Calculated properties

| formula | case | functional | remark | result |
|---|---|---|---|---|
| P_Si–H complex near the Si(001)/Si3N4 interface | at a depth of 9.3 Å in the Si from interface 1 | HSE06 hybrid DFT | one site in one model; the passivant doesn't stay bonded at the defect; its depth differs with its charge; this method missed its lab check | transition level above valence band of Si (+1/0) 0.29 eV |
| V_Si–H complex near the interface of HfO2 on Si(001) | in the silicon, 3.1 Å away from interface 1 with HfO2, top (001) face | r2SCAN meta-GGA | one site in one model; one charge is only metastable; the same calculation in HSE06 missed its lab check | transition level above valence band of Si (-1/-2) 1.14 eV |
| B on Si's site near the interface of SiO2 on Si(001) (model 3) | at a depth of 3.5 Å in the Si from interface 1 | HISS | one site in one model; the same calculation in HSE06 missed its lab check | transition level above valence band of Si (0/-1) 0.02 eV |
| interstitial Si near the interface of Si4O5N2 on Si(001) | 0.3 Å past interface 1 into the amorphous Si4O5N2, for q = +2 bound to 1 N + 3 Si, for q = -2 bound to 1 O + 2 Si | HSE06 hybrid DFT | one site in one model; one charge is only metastable; includes a wider rearrangement of the stack; the defect moves or rebonds away from this site; a charge may be bound only by the small cell; this method missed its lab check | transition level above valence band of Si (-1/-2) 1.63 eV; transition level below conduction band of Si (-1/-2) -0.50 eV; transition level above valence band of amorphous Si4O5N2 (-1/-2) 4.11 eV; transition level below conduction band of amorphous Si4O5N2 (-1/-2) 1.89 eV |
| an O vacancy with added H near the interface of HfO2/SiO2 on Si(001) (model 2) | 1.0 Å into the amorphous SiO2 from interface 1, the upper (001) face of Si against SiO2 | HISS | one site in one model; the same calculation in HSE06 missed its lab check | transition level above valence band of Si (+1/0) 0.53 eV |
| interstitial H near the Si2N2O/Si(001) interface | Δz = 1.0 Å into Si from interface 1, 1 Si bonded in the +1 state, 1 Si in the -1 state | HSE06 hybrid DFT | one site in one model; one charge is only metastable; includes a wider rearrangement of the stack; this method missed its lab check | transition level above valence band of Si (+1/0) 3.23 eV; transition level below conduction band of Si (+1/0) -2.10 eV; transition level above valence band of amorphous Si2N2O (+1/0) 4.73 eV; transition level below conduction band of amorphous Si2N2O (+1/0) 0.28 eV |